Crystal; System; Functional; Remark; Integrated spin density in charge state -1 [μ_B]
C on Si's site with added H near the interface of SiO2 on the polar faces of 4H-SiC; 0.8 Å into the 4H-SiC from interface 1, the Si face, (0001), of 4H-SiC against SiO2; HSE06; one site in one model; 0.00